crystal  space group  case  functional  remark  energy of substitution [eV]
CrN  I4/mmm  Mn substituting for Cr, 1 in 16  DFT-PBEsol  -  0.45
Ti3GeO8  P-4m2  Nb substituting for Ti (site 1 of 2), 1 in 12  DFT-PBEsol  -  1.51
InGaAsSb  Pmn21  germanium substituting for gallium, on 1 of 8 sublattice sites  DFT-PBEsol  -  1.03
eta-carbide-type Ti4Cu2O  -  nickel substituting for copper, on 1 of 8 sublattice sites  DFT-PBEsol  -  -0.66
Pt2Cu2Al  R-3m  palladium substituting for platinum, on 1 of 14 sublattice sites  DFT-r2SCAN  -  0.04
Hf4BiAsP2  P-6m2  titanium substituting for hafnium (3-fold site), on 1 of 16 sublattice sites  DFT-HSE06  -  0.22
Sc4In3N7  R3  oxygen substituting for nitrogen (site 2 of 3), on 1 of 14 sublattice sites  DFT-HSE06  -  -1.65
Sr3CaIrO6  R-3c  nitrogen substituting for oxygen, on 1 of 24 sublattice sites  DFT-r2SCAN  doubtful: the cells may differ in a second way, such as a distortion that only some of them made, so their differences needn't come from the stated change  3.58
Sr2CoZnO2Se2  Cm  sulfur substituting for oxygen (next to 1 Zn), on 1 of 8 sublattice sites  DFT-HSE06  doubtful: it includes the strain energy of another functional's geometry  2.14
In5Ga3P4As4  R3m  silicon substituting for phosphorus (site 3 of 4), on 1 of 12 sublattice sites  DFT-r2SCAN  -  1.93
Ti3Ni4As4  I-42m  germanium substituting for arsenic (site 2 of 2), on 1 of 12 sublattice sites  DFT-HSE06  doubtful: it includes the strain energy of another functional's geometry  1.29
VMn3Te8  -  chromium substituting for manganese in a sheet, on 1 of 9 sublattice sites  DFT-HSE06  doubtful: it includes the strain energy of another functional's geometry  -0.06
BaCuSi  P213  strontium substituting for barium, on 1 of 8 sublattice sites  DFT-PBEsol  -  0.02
MnFe5Co6  C2/m  platinum substituting for cobalt (next to 6 Fe and 2 Mn), on 1 of 12 sublattice sites  DFT-r2SCAN  -  -0.09
Ta2MoMn  P4/mmm  vanadium substituting for tantalum, on 1 of 16 sublattice sites  DFT-PBEsol  -  0.32
Cs2Zn3S4  Ibam  gallium substituting for zinc (site 2 of 2), on 1 of 12 sublattice sites  DFT-HSE06  -  1.59
fergusonite YNbO4  C2/c  Gd substituting for Nb, 1 in 4  SevenNet-l3i5 (machine-learned potential)  -  3.06
Ti4SnTe8  R-3m  Sb substituting for Te (4-fold site), 1 in 16  rVV10  doubtful: it includes the strain energy of another functional's geometry  0.64
Ga5As3Se3  Pmm2  mercury substituting for gallium (next to 3 As and 1 Se), on 1 of 30 sublattice sites  DFT-r2SCAN  -  1.75
BaCaAg2As2  P-3m1  lead substituting for silver, on 1 of 8 sublattice sites  MACE-MPA-0 (machine-learned potential)  -  1.21
Sr2Zr3O8  C2/m  hydrogen substituting for oxygen (site 1 of 3), on 1 of 16 sublattice sites  DFT-PBEsol  -  5.66
NbMoS3Se  P1  chlorine substituting for selenium, on 1 of 6 sublattice sites  r2SCAN+D3(BJ)  -  -1.18
Zr2S  P-3m1  tellurium substituting for sulfur, on 1 of 9 sublattice sites  DFT (LDA)  doubtful: it includes the strain energy of another functional's geometry  3.63
MgP2  Cmce  antimony substituting for phosphorus (3-fold site), on 1 of 48 sublattice sites  DFT-PBEsol  doubtful: the cell isn't fully relaxed  0.95